r²SCAN predicts that the recoil ejection of SiF from the surface of Cl-passivated Si(111) (one Cl per top-layer Si) after substitution of F for Cl at 2.6 nm⁻² (surface-normal impulse toward the vacuum on all of SiF, linked to the slab by 3 Si–Si bonds, its Si located 2.06 Å below the uppermost atom, 1.15 nm² cell at 0 K) has a mean length of its Si-Si bonds to the surface (before the kick) of 2.35 Å, a Si-F bond length within the group (before the kick) of 1.61 Å and a total Bader charge of the group (before the kick) of -0.05 e.